Calculated properties

When HfCoGe2 (P4/nmm) is calculated with r²SCAN, the net spin moment is 0.0 μB per atom. When SnSb2Te4 (#166) is calculated with HSE06+D3, the net spin moment is 0.0 μB per atom. When tin telluride (Sn5Te6) (#12) (temperature: 300) is calculated with r²SCAN, the four-phonon (4ph) share of scattering among the phonons responsible for heat transport at 300 K from the Peierls–Boltzmann equation in r2SCAN is 14.3 % and the phonon mean free path at 50% cumulative lattice thermal conductivity at 300 K (BTE, r2SCAN) is 10.0 nm. When Ga2GeO5 (#58) is calculated with Boltzmann equation in r2SCAN, the wave-like tunneling fraction of the lattice thermal conductivity at 300 K from the Boltzmann transport equation with r2SCAN is 18.00 %, the κ_ph anisotropy ratio (max/min, 300 K, r2SCAN-BTE) is 1.45, the lowest directional κ_L at 300 K (r2SCAN, phonon BTE) is 2.51 W/mK, the average phonon broadening relative to mode frequency at 300 K from the BTE with the r2SCAN functional is 3.40 % and the average κ_L (r2SCAN, 300 K) is 3.19 W/mK. We ran r2SCAN, from the optical spectrum on palladium telluride (Pd3Te4) (#12) and found that its intraband plasma frequency is 4.26 eV. When Rb3NaRu2O8 (P-3m1) is calculated with HSE06 with spin-orbit coupling where it matters, averaged at 300 K, over all directions (remark: without spin-orbit coupling), the HSE06 mean hole effective mass m_h* is 21.66 m0. When magnesium cadmium sulfide (Mg4CdS5) (#160) is calculated with r2SCAN+rVV10, the K_0 is 61 GPa. When the (100) surface of niobium rhenium carbide (Nb3Re2C) (#213) is calculated with r²SCAN, the γ_surf is 2.6 J/m2.